Simulation summary

Crystal; System; Method; Bond distance of the new Si-O bond in the product state [Å]; Bond distance of the new H-O bond in the product state [Å]
silanol-terminated SiO2(101) in the α-cristobalite structure, αOH = 4.9 OH/nm² (single silanols only); reaction O-H* + SiPh(OMe)3 → O-SiPh(OMe)2* + MeOH (first ligand exchange), 1.63 nm² cell; r2SCAN+rVV10; 1.63; 0.96